DFT results

Mg2CaI6 (C2/m) by rVV10 → formation energy -1.59 eV/atom
La6Al3Ga2Ge (C2) by PET-MAD-S 1.6 (machine-learned potential) → formation energy -0.61 eV/atom
KSc2NbO6 (R3) by MACE-MPA-0 (machine-learned potential) → formation energy -3.06 eV/atom
TiWNi2Zn2 (P-3m1) by SevenNet-0 (machine-learned potential) → formation energy -0.14 eV/atom
Ti2SiC (P4/mmm) by MS1 → formation energy -0.18 eV/atom
LiScPtSi (F-43m) by r²SCAN → formation energy -0.99 eV/atom
HfSn2SSe5 (P3m1) by mBEEF (remark: doubtful: it includes the strain energy of another functional's geometry) → formation energy -0.71 eV/atom
Ti3Mn2Pd (P4/mmm) by r²SCAN → formation energy -0.34 eV/atom
RbNaAuAs (Ama2) by PET-OMAD-S (machine-learned potential) → formation energy -0.40 eV/atom
Cs3Rb3H3Br2Cl (Cm) by PET-MAD-S 1.6 (machine-learned potential) → formation energy -1.19 eV/atom
Cu5Si (pentacopper silicide) (P-62m) by optB88-vdW → formation energy 0.00 eV/atom
Cd8Se3Te5 (P3m1) by HSE06 (remark: doubtful: it includes the strain energy of another functional's geometry) → formation energy -0.63 eV/atom
Cu4Sn2S2TeSe3 (P1) by LDA (remark: doubtful: it includes the strain energy of another functional's geometry) → formation energy -0.19 eV/atom
Sn7Ge3PbSi (P3m1) by r²SCAN → formation energy 0.10 eV/atom
MnInAl2 (I4/mmm) by RPA@PBEsol (remark: doubtful: it includes the strain energy of another functional's geometry) → formation energy 0.03 eV/atom
Au3Zn (P-6m2) by optB88-vdW → formation energy -0.09 eV/atom